First-principles data

Formula & System & Theory & Remark & Mean length of the stretching bonds [Å] \\
\hline
α-cristobalite SiO2(101) with 4.9 single silanols per nm² & band of the O-C stretch of CH3 bonded to O (one mode per cell) at the reacting site after the step O-HfCl3* + MeOH → O-HfCl2(OMe)* + HCl (earlier: HfCl4 binds at O-H and loses Cl as HCl), 1.6 nm² cell & rev-vdW-DF2 & the product may have lower forms & 1.426 \\